regular Si-O bond near the interface of orthorhombic Hf0.5Zr0.5O2(100) on amorphous SiO2, 0.6 Å into the amorphous SiO2 from interface 1, total charge 0, reaction: among the atoms of Si-O + HF, a step that breaks Hf-O, Hf-O, Si-O, Si-F and O-H and forms Hf-O, Hf-O, Si-F, Si-O and O-H by r2SCAN meta-GGA (remark: one path at one site in one model; a more direct path may be much lower; may include a change elsewhere in the stack; more than one step, with one saddle converged; not checked against measurements) => forward reaction barrier 2.10 eV, reverse reaction barrier 0.16 eV
TaCl5/a-SiO2 (dried surface, strained exposed Si, 1.4 free OH nm⁻²), molecular adsorption, coverage 0.69 nm⁻² by ωB97M-V//r2SCAN+rVV10 (remark: the same calculation in r2SCAN+rVV10 missed its lab check; one small patch, and a learned potential made the glass; the surface is metastable, as it has a lower form; at best metastable, as a reacted form is lower in r2SCAN+rVV10; a bond of the surface opens) => ΔE_ads (negative means binding) -1.41 eV
interstitial H in amorphous In-Ga-Zn oxide (In:Ga:Zn = 1:3:2), 168-atom sample no. 4 by HISS (remark: a learned potential made the glass; not checked against measurements) => (+1/-1) transition level below the conduction band minimum (most stable site for each charge state, hydride only for charge -1) -0.22 eV, trap depth below E_C of the (+1/-1) level, with the energetically preferred site taken for each charge 0.03 eV
gas-phase reaction P(iBu)3 → P(iBu)2 + iBu by r2SCAN-D4//PBE0-D3(BJ) => BDE at 298 K 268.0 kJ mol⁻¹
Ru(0001) (clean surface), HfCl4 adsorbed on a full inhibitor layer of pentanenitrile (bound by BuCN → C5H8N* + ½ H2; 2.5 per nm²), simulation cell cross-section 1.57 nm² by transition-state theory on optB88-vdW//r2SCAN+rVV10 (remark: not checked against measurements; the inhibitors move aside, over an unknown barrier; with estimated vibrations) => activation energy of non-dissociative desorption at 250 °C (Arrhenius) 2.10 eV, common logarithm of k_des in s⁻¹ for the molecularly adsorbed species leaving intact at 150 °C -7.4, common logarithm of k_des in s⁻¹ for the molecularly adsorbed species leaving intact at 250 °C -2.6, common logarithm of k_des in s⁻¹ for the molecularly adsorbed species leaving intact at 350 °C 0.6
Sc/F co-doped HfO2 (antipolar o-phase, Pbca, 6.25% Sc on cation sites, 3.12% F on anion sites), 0 GPa, Hf30Sc2O62F2 quasirandom supercell, single configuration by r2SCAN meta-GGA (remark: not checked against measurements) => calculated band gap (counting any defect levels) 4.81 eV
gaseous GeS⁺, doublet, cation of: germanium monosulfide by ωB97X-D3(BJ) => ZPE correction 0.030 eV, harmonic wavenumber (ω_e) 488 cm⁻¹
reaction Al(acac)(CH3)2* → Al(CH3)2* + acac* on Rh(211), acac: acetylacetonate by harmonic transition-state theory on RPBE//rev-vdW-DF2 (remark: only an estimate, as no saddle converged) => log10 of the site-normalized backward rate constant in s⁻¹ at unit coverages, 300 °C 1.9, log10 of the reactive sticking coefficient at 300 °C -16.1
Hf0.25Zr0.75O2 in the centrosymmetric, antipolar orthorhombic Pbca structure, 0 GPa, Zr24Hf8O64 quasirandom supercell, single configuration by r2SCAN+rVV10 => shortest pseudocubic lattice parameter 5.022 angstrom, intermediate-length cell edge in the pseudocubic setting 5.075 angstrom, pseudocubic long-axis length 5.250 angstrom
aqueous cleavage of the Si-P bond of SiH2(OH)-PH2 (a cluster model of phosphorus-doped silicon) by F⁻, extra explicit waters: 3, etchant: 1 M, mechanism: associative by LC-ωPBE-D3(BJ)/SMD//B3LYP-D4 (remark: this method missed its lab check; the change with temperature is unreliable) => base-10 logarithm of the per-bond Eyring rate in s⁻¹ at 80 °C and an etchant concentration of 1 mol L⁻¹ 3.0
B2 TiRh, structure optimized with r2SCAN by LAK + Boltzmann transport with a constant relaxation time (remark: the same calculation in r2SCAN missed its lab check on Hall coefficients for a constant mean free path; the lattice has imaginary phonons at 295 K in one or more functionals) => ordinary Hall effect (OHE) coefficient at 295 K (weak field, negative for electrons) -0.521 ×10⁻¹⁰ m³/C
the Σ17 (410)[001] symmetric tilt grain boundary in L12 Al3Sc by r2SCAN meta-GGA => nearest-neighbour Al–Al spacing (minimum) 2.55 angstrom, minimum Al-Sc distance 2.78 angstrom, nearest-neighbour Sc–Sc spacing (minimum) 3.55 angstrom
polar o-ZrO2 co-doped on the cation sublattice with Gd (3.12%) and Ta (3.12%), cell relaxed to zero stress, single Zr30GdTaO64 SQS, all units switched together via the tetragonal structure by HSE06 on r2SCAN+rVV10 geometries (remark: not checked against measurements) => ferroelectric switching barrier 37.4 meV per formula unit
molecular N2 trapped interstitially in an amorphous In/Ga/Zn oxide, In:Ga:Zn = 2:1:2, at the edge of a void, where it stays intact as N2 at net charge 0, one N attached to In at 2.59 Å and the other with no metal neighbor, electron chemical potential at the CBM, N2 gas reservoir by HISS (remark: a learned potential made the glass; not checked against measurements; without dispersion; one site in one model) => defect formation energy, q = 0 0.61 eV
rutile (titania), titanium-site vacancy, charge -1, spin 1/2, about C1 symmetry, nucleus: O with 3 Ti at 1.95 to 1.97 Å, 3.45 Å from the atom with the most spin by r2SCAN on HSE06 geometries (remark: this charge is never the stable one; the state is in doubt; in a test radical the isotropic part was over 25% off the all-electron value) => isotropic ¹⁷O HFCC -7.30 MHz, ¹⁷O dipolar hyperfine coupling T (A∥ = a_iso + 2T) -3.97 MHz
InGaZnO4 (amorphous, low density, 4.75 g/cm³), O atom (bonded to 3 In and 1 Zn; 3.09 Å from the defect) at an O vacancy holding two H (charge 0; as two H on metals; the missing O was bonded to 1 In, 1 Ga and 1 Zn; nearest metals Ga at 2.0 Å, Zn at 2.2 Å, In at 2.2 Å, Ga at 3.0 Å and Zn at 3.7 Å) by LAK on r2SCAN geometries (remark: such values missed their lab check; a learned potential made the glass) => C_Q(¹⁷O) 2.22 MHz
amorphous In-Ga-Zn oxide (In:Ga:Zn = 5:1:6), In atom (bonded to 5 O at 2.08 to 2.22 Å), defect-free, quenched sample 1 by r2SCAN with semicore states (remark: such values missed their lab check, which had only other elements; a learned potential made the glass) => ¹¹⁵In quadrupole coupling C_Q (eQV_zz/h) 238 MHz
wurtzite GaN with zirconium substituted on 12.5% of cation sites and a compensating cation-vacancy concentration of 4.17% of cation sites, 0 GPa, Ga40Zr6N48 quasirandom supercell, single configuration by DFT (PBEsol) (remark: not checked against measurements) => ε_11^S (static, ⊥ c) 11.05, low-frequency dielectric constant for E ∥ c, clamped cell 15.73
gas-phase dissociation AlH2(nBu)⁻ → AlH(nBu) + H⁻ by ωB97M-V//ωB97X-D3(BJ) (remark: not checked against measurements) => dissociation energy at 0 K 3.02 eV
Cl + Zr system (two neutral atoms in free space), lowest state identified, spin-unrestricted SCF by scalar-relativistic ωB97M-V (remark: unlike r2SCAN's) => 2M_S at R = 0.3 Å 1, 2M_S at R = 1 Å 1, 2M_S at R = 1.1 Å 3, 2M_S at R = 1.3 Å 1, 2M_S at R = 2 Å 1
amorphous In-Ga-Zn oxide (In:Ga:Zn = 1:3:6), Ga atom (bonded to 5 O; 3.67 Å from the defect) at an O vacancy holding two H (charge 0; as two H on metals; the missing O was bonded to 1 In, 1 Ga and 2 Zn; nearest metals Ga at 1.8 Å, Zn at 1.8 Å, Zn at 2.5 Å, In at 2.9 Å and Zn at 3.5 Å) by r2SCAN meta-GGA (remark: not checked against measurements; a learned potential made the glass; includes a lasting rearrangement of the glass; with the core hole its sign may differ) => initial-state gallium 1s core-electron binding energy minus its mean value in the film without defects 0.20 eV, initial-state Ga 1s core-level binding energy shift relative to the same atom in the defect-free structure -0.31 eV
aqueous-phase [Al(C3H2O4)(OH)(H2O)3], octahedral, singlet, ligand bound by 2 carboxyl O; ligand, in any protonation state: malonate by B3LYP-D4/C-PCM with no outer waters => O-H bond distance (most positive H) 0.972 angstrom, ZPVE 378.9 kJ mol⁻¹, aluminum coordination number (CN) 6
Cl–H bond scission of HCl* to Cl* + H* over W(110) by RPBE//rev-vdW-DF2 (remark: not checked against measurements) => surface reaction energy ΔE, each adsorbate in its own cell -2.18 eV
elementary step AlCl3I* + * → AlCl2I* + Cl* on θ-CuAl2(001) with Al termination by rev-vdW-DF2 => Al–Cl distance in the transition state, breaking bond 3.90 angstrom, imaginary frequency of the transition state (magnitude, rigid slab) 44 cm⁻¹, q_ads(TS), net Bader charge -1.86 e, ZPE(TS) − ZPE(reactant state) 0.00 eV
stacking fault on (1 1 0) with displacement vector 1/4[1 -1 1] in C11b WSi2 by LAK + Landauer transport (remark: the same calculation in r2SCAN missed its lab check on pure metals' clean boundaries; sensitive to the cell, as the crystal has few channels) => Sharvin-corrected specific resistance 30.2 fΩ m², mean electron reflectivity 79.5 %, conductance per area from the Landauer formula 0.02631 ×10¹⁵ S/m²
monoclinic hafnium dioxide [P21/c, no. 14], potassium atom occupying a hafnium lattice site, chemical potentials referenced to the elemental phases by r2SCAN with HSE06 band edges (remark: not checked against measurements) => ΔH_f (E_F = E_VBM + E_g/2) 9.00 eV, preferred defect charge q with the electron chemical potential at mid-gap -3 e
gaseous MoCp(allyl), name: (allyl)(cyclopentadienyl)molybdenum by B2GP-PLYP-D3(BJ)//ωB97X-D3(BJ) (remark: a ground state's spin is unsure) => ΔE(triplet → singlet) excluding zero-point energy -0.10 eV
amorphous Al2O3 with 7.2 OH/nm², reaction Mo(CO)6 → Mo(CO)5* + CO at a full inhibitor layer of methanesulfonic acid (bound by MeSO3H + OH* → CH3SO3* + H2O; 3.6 per nm²), simulation cell cross-section 1.11 nm² by rev-vdW-DF2//r2SCAN+rVV10 (remark: not checked against measurements; an unconfirmed saddle; one patch of a glass that a learned potential made; the slab has a lower form) => apparent barrier (transition state vs. separated reactants) 2.48 eV, E_a from the adsorbed state 2.81 eV
zinc-blende gallium(III) phosphide, sulfur atom occupying a phosphorus lattice site, q = +1 by DFT (PBEsol) => sulfur–gallium distance for the 4 closest gallium neighbors 2.45 angstrom, radial force constant k_r between S and each of its 4 nearest Ga neighbours 2.9 eV/Å²
4H-silicon carbide, oxygen-carbon pair (O_C–C_Si), 4H polytype, charge state 0, point group Cs by PBEsol at r2SCAN's lattice => average C–C bond length over 3 bonds to the defect C 1.575 angstrom, ⟨d(O–Si)⟩ over 3 Si neighbors of the defect O 1.844 angstrom
a-In-Zn-O (cation ratio In:Zn = 1:1), Zn atom (bonded to 5 O at 1.92 to 2.29 Å), non-defective cell, melt-quench realization 2 by HSE06 on r2SCAN geometries (remark: such values missed their lab check; a learned potential made the glass; the sign means little, as η is near 1) => ⁶⁷Zn C_Q 17.8 MHz
gas-phase reaction LaEtCl2 → LaCl2 + Et by PBE0-D3(BJ) => length of the La-C bond to the dissociating ligand before dissociation 2.411 angstrom, total Wiberg-Mayer bond order to the leaving ligand 0.85, relaxed force constant of the bond that breaks 138 N/m, QTAIM charge of the leaving ligand in the reactant -0.52 e, vertical electronic dissociation energy (unrelaxed fragments) 304 kJ mol⁻¹